DFT results

[PBEsol] HfTi2C2N [P3m1], neutral N-on-C antisite (next to 6 Ti), 54-atom cell: density of electronic states g(E) within roughly 0.4 eV on either side of the Fermi level = 0.236 states/eV per atom
[MVS] Cu2Al3 [P-3m1], Ge substituting for Cu, 1 in 12: density of electronic states g(E) within roughly 0.4 eV on either side of the Fermi level = 0.217 states/eV per atom
[HSE06] InGa5N5As [Cm]: density of electronic states g(E) within roughly 0.4 eV on either side of the Fermi level = 0.035 states/eV per atom
[rVV10] TaV3Te8 [P-6m2]: density of electronic states g(E) within roughly 0.4 eV on either side of the Fermi level = 0.663 states/eV per atom, electron spin polarization in an energy window around E_F = -5.48 %, highest spin magnetic moment among all atomic sites = 1.045 μB
[HSE06] monoclinic ordered Zr0.25Ti1.75C [Pm], neutral titanium vacancy (site 3 of 5), 36-atom cell: density of electronic states g(E) within roughly 0.4 eV on either side of the Fermi level = 0.425 states/eV per atom
[HSE06] hexagonal copper germanide (Cu3Ge) [P63/mmc], neutral copper-on-germanium antisite, 24-atom cell: density of electronic states g(E) within roughly 0.4 eV on either side of the Fermi level = 0.218 states/eV per atom
[HSE06] tetragonal Ag3 Al3 Cu1 [I4mm]: density of electronic states g(E) within roughly 0.4 eV on either side of the Fermi level = 0.228 states/eV per atom
[PBEsol] NbRuCo4 [F-43m], Cu substituting for Co, 1 in 16: density of electronic states g(E) within roughly 0.4 eV on either side of the Fermi level = 1.319 states/eV per atom, electron spin polarization in an energy window around E_F = -36.44 %, total spin magnetic moment of the cell = 21.56 μB, highest spin magnetic moment among all atomic sites = 1.385 μB